First-principles data

Compound & Symmetry & Case & Method & e²qQ/h of ²⁷Al [MHz] & Spin-up minus spin-down electron count in the atom's Voronoi cell [electrons] \\
\hline
wurtzite AlN & P6₃mc, No. 186 & Ca_Al-Ga_Al associate, charge +1, spin 1, about C1 symmetry, nucleus: Al with 4 N at 1.85 to 1.93 Å, 1.93 Å from the atom with the most spin & PBEsol on HSE06 geometries & 7.63 & 0.002 \\